DFT results

Calculations on Bi incorporated on the Ti sublattice (BiTi) in rutile TiO2 in P4_2/mnm, No. 136 with DD-RSH-CAM yield a r_min(Bi–O), charge state q = +1 of 2.05 Å, an off-center displacement of Bi (charge state +1) of 0.00 Å, a r_min(Bi–O), charge state q = -1 of 2.21 Å and an off-center displacement of Bi (charge state -1) of 0.00 Å.
Calculations on Bi on Sn's site in rutile SnO2 in P42/mnm with r²SCAN (remark: this charge state isn't settled) yield a r_min(Bi–O), charge state q = -1 of 2.22 Å and an off-center displacement of Bi (charge state -1) of 0.00 Å.
With r²SCAN, we obtain for Bi incorporated on the La sublattice (BiLa) in hexagonal La2O3 in P-3m1, No. 164 a r_min(Bi–O), charge state q = -4 of 2.41 Å and an off-center displacement of Bi (charge state -4) of 0.77 Å.
Calculations on Bi incorporated on the Zn sublattice (BiZn) in wurtzite ZnO with DD-RSH-CAM (remark: this charge state isn't settled) yield a r_min(Bi–O), charge state q = +3 of 1.96 Å, an off-center displacement of Bi (charge state +3) of 0.07 Å, a r_min(Bi–O), charge state q = +2 of 2.08 Å and an off-center displacement of Bi (charge state +2) of 0.00 Å.
Calculations on Bi on Al's site in α-Al2O3 in R-3c with HSE yield a r_min(Bi–O), charge state q = -1 of 2.12 Å, an off-center displacement of Bi (charge state -1) of 0.58 Å, a r_min(Bi–O), charge state q = -2 of 2.13 Å and an off-center displacement of Bi (charge state -2) of 0.72 Å.
With r²SCAN, we obtain for Bi on Cu's site in Cu2O in Pn-3m a r_min(Bi–O), charge state q = +2 of 2.28 Å, an off-center displacement of Bi (charge state +2) of 0.04 Å, a r_min(Bi–O), charge state q = +1 of 2.30 Å, an off-center displacement of Bi (charge state +1) of 0.01 Å, a r_min(Bi–O), charge state q = 0 of 2.34 Å and an off-center displacement of Bi (charge state 0) of 0.00 Å.
With r²SCAN, we obtain for Bi incorporated on the Si sublattice (BiSi) in alpha-quartz SiO2 in P3_221, No. 154 a r_min(Bi–O), charge state q = 0 of 2.07 Å, an off-center displacement of Bi (charge state 0) of 0.38 Å, a r_min(Bi–O), charge state q = -1 of 2.13 Å, an off-center displacement of Bi (charge state -1) of 0.76 Å, a r_min(Bi–O), charge state q = -3 of 2.19 Å and an off-center displacement of Bi (charge state -3) of 0.83 Å.
Calculations on Bi incorporated on the Zr sublattice (BiZr) in orthorhombic HfZrO4 in Cmmm, No. 65 with DD-RSH-CAM yield a r_min(Bi–O), charge state q = +1 of 2.07 Å, an off-center displacement of Bi (charge state +1) of 0.00 Å, a r_min(Bi–O), charge state q = -1 of 2.26 Å and an off-center displacement of Bi (charge state -1) of 0.00 Å.
Calculations on Bi incorporated on the Mg sublattice (BiMg) in rock-salt MgO with HSE yield a r_min(Bi–O), charge state q = 0 of 2.32 Å, an off-center displacement of Bi (charge state 0) of 0.01 Å, a r_min(Bi–O), charge state q = -1 of 2.36 Å and an off-center displacement of Bi (charge state -1) of 0.01 Å.
Calculations on Bi incorporated on the Zr sublattice (BiZr) in zircon (ZrSiO4) with HSE yield a r_min(Bi–O), charge state q = +1 of 2.13 Å, an off-center displacement of Bi (charge state +1) of 0.00 Å, a r_min(Bi–O), charge state q = -1 of 2.28 Å and an off-center displacement of Bi (charge state -1) of 0.00 Å.